## amorphous Ga-Zn oxide (Ga:Zn = 5:1), Ga atom (with a share of the trapped electrons; neighbours O at 1.84, 1.87 and 1.98 Å; nearest metal Ga at 2.43 Å; 1.54 Å from the defect) at an O vacancy holding one H (charge -1; as H on metal; the missing O was bonded to 3 Ga; nearest metals Ga at 1.5 Å, Ga at 1.5 Å, Ga at 1.8 Å, Ga at 3.3 Å and Ga at 3.5 Å)
DFT-r2SCAN results
remark: a learned potential made the glass; metals trap two of the electrons
Δns in the atomic sphere relative to the same atom without the defect: 0.11

## reaction Ti(N(CH3)2)3(Cp)* → Ti(N(CH3)2)3* + (Cp)* on Si-terminated C54-TiSi2(111) precovered with 4.4 I per nm², cell cross-section 1.82 nm^2
RPBE//rev-vdW-DF2 results
remark: the layer rearranges into a higher form than its reference, and a lower one may exist; only an estimate, as no saddle converged
ETS relative to the gas-phase reactant: 3.54 eV

## near-interface Ga vacancy in a pseudomorphic Al₀.₅Ga₀.₅N/GaN(0001) heterostructure, 4.1 Å from interface 1 toward the Al₀.₅Ga₀.₅N interior, Ga-face ((0001)) GaN abutting Al₀.₅Ga₀.₅N, 4 N neighbour shell
DFT-HSE06 results
remark: one site in one model; this method missed its lab check
isotropic N-14 hyperfine coupling constant of the atom with the largest spin density, charge state 0: 10.4 MHz

## CoSi₂(111) (bare, Si-Co-Si termination), surface Si atom (bonded to 3 Co and 2 Si, and to Cl and W of the adsorbate; 0.1 Å below the adsorbate-free surface's top heavy atom) beside intact adsorbed WOCl4, 0.91 nm⁻² coverage
PBEsol ΔSCF on r²SCAN+rVV10 geometries results
remark: its lab check passed, but had no case like this; partly dissociated, with a bond stretched by over 18%; at best metastable, as a reacted form is lower
Si 2p3/2 binding energy (referenced to the Fermi level, calibrated to one measured line): 99.41 eV
XPS chemical shift of Si 2p3/2 from the substrate component: -0.16 eV

## ZrHfO₄ in Pc, Sc-H pair (Sc_Hf–Hᵢ), spin state with total moment 0 μB for defect charge 0 and 1 μB for defect charge -1
DD-r²SCAN results
remark: one charge is never the lowest (negative U)
offset ΔQ of the potential energy curve minima for charge states 0 and -1: 1.90 amu^½ Å
maximum displacement of any atom between the q = 0 and q = -1 geometries: 0.38 angstrom

## amorphous 1:3:6 indium-gallium-zinc oxide, Zn atom (neighbours O at 1.95, 1.97, 2.00 and 2.01 Å; nearest metal Zn at 2.75 Å), pristine, quenched model 6
HSE06 ΔSCF on r²SCAN geometries results
remark: not checked against measurements; a learned potential made the glass
Zn 2p binding energy relative to the average for zinc in the defect-free film: 0.07 eV

## H diffusion toward the bulk at the (111) face of Ni in its ferromagnetic state, most weakly bound atom of a 10.5 atoms/nm² H adlayer (5 per cell), the rest remaining adsorbed, from its most stable subsurface site within 2.15 Å of the surface to its most stable site at a depth of 2.15–4.3 Å
RPBE on rescaled rev-vdW-DF2 geometries results
remark: not checked against measurements
zero-point-exclusive overall barrier height: 0.48 eV

## Al₈SbAs₇ in F4̄3m, Fe interstitial (Feᵢ), ordered alloy
DFT-HSE06 results
remark: a lower state may be missing; this method missed its lab check
lowest stable defect charge state: 0.00 e

## amorphous 5:1:6 indium-gallium-zinc oxide, 36 Zn atoms, pristine, quenched model 6
DFT-r2SCAN results
remark: not checked against measurements; a learned potential made the glass
initial-state ΔBE(Zn 1s), avg. of the 31 atoms bonded to 4 O vs. avg. of all Zn: 0.01 eV
initial-state ΔBE(Zn 1s), avg. of the 5 atoms bonded to 5 O vs. avg. of all Zn: -0.06 eV

## a-HfO₂/a-InGaZn₄O₇ stack, In atom (bonded to 5 O at 2.09 to 2.33 Å; 3.8 Å from the defect's centre; 4.1 Å into the amorphous InGaZn4O7 from the interface) at a Zn vacancy with added H (charge +2; spin moment 1 μB; 2.5 Å into the amorphous InGaZn4O7 from the interface) in a stack
PBEsol ΔSCF on HSE06 geometries results
remark: atoms' shifts narrowly missed their lab check; one small model of the interface; the mean of any spin-split line; includes a wider rearrangement of the stack; atoms move off their sites; the passivant doesn't stay bonded at the defect
In 3d binding energy shift relative to the average inside the defect-free amorphous InGaZn₄O₇: -0.09 eV

## [Hg(C₂O₄)₂(H₂O)₃]2- (solvent: water), octahedral, singlet, ligand bound by 3 carboxyl O; ligand, in any protonation state: oxalate
ωB97M-V/SMD//B3LYP-D4 with 12 explicit outer waters results
total intrinsic atomic orbital (IAO) charge on the outer waters: -0.25 e

## (110) surface of silicon with one H atop every top-layer Si atom, etch step OH(g) → OH (on the site's own Si and its neighbour Si), with the surface's Si-Si parted (the first reaction of OH• near the Si-Si back bond of (*Si)(*SiH)2Si(OH)), 1.25 nm^2 surface supercell
HSE06-D3(BJ)//r²SCAN+rVV10 results
remark: not checked against measurements
reaction energy referenced to the separated reactants: -1.94 eV

## substrate-free 1L 2H-MoS₂ with one Mn adatom
r²SCAN+rVV10 results
remark: not checked against measurements
binding energy of the free neutral atom to the sheet (positive if bound): 1.14 eV

## Ti₃SiC₂ in P6₃/mmc, O bound to the C vacancy, O coordinated by 6 Ti, vacancy formation energy included, O referenced to O₂ gas and removed C to elemental C
PBEsol on rescaled r²SCAN geometries results
remark: not checked against measurements
solution energy E_sol excluding zero-point energy: -3.65 eV
ZPE-corrected solution energy (ZPE from r2SCAN): -3.62 eV

## wurtzite GaN with 4.17% of the anions replaced by As, σ = 0, Ga₄₈N₄₆As₂ supercell
DFT-HSE06 results
remark: not checked against measurements
√(C33^D/ρ): 7.98 km s⁻¹

## amorphous Ga₂O₃, Ga atom (bonded to 5 O; to 6 O without the defect; 2.09 Å from the defect) at an O vacancy (charge +2; the missing O was bonded to 4 Ga; nearest metals Ga at 2.0 Å, Ga at 2.1 Å, Ga at 2.5 Å, Ga at 2.7 Å and Ga at 3.1 Å)
DFT-r2SCAN results
remark: not checked against measurements; a learned potential made the glass; without the cell's charged background, about 0.2 eV higher per unit of positive charge; with the core hole its sign may differ
Ga 1s binding energy shift in the initial-state approximation, relative to the Ga mean in the pristine film: -0.06 eV
initial-state Ga 1s core-level binding energy shift relative to the same atom in the defect-free structure: 0.08 eV